rhombohedral Ca<sub>2</sub>CoPt<sub>3</sub> (R-3m, no. 166)
functional: PET-OMat-S (machine-learned potential)
remark: not the ground state; without LO-TO splitting
highest zone-center phonon frequency: 240 cm⁻¹

Sc2C (P-3m1)
functional: PET-OMat-S (machine-learned potential)
remark: without LO-TO splitting
highest zone-center phonon frequency: 451 cm⁻¹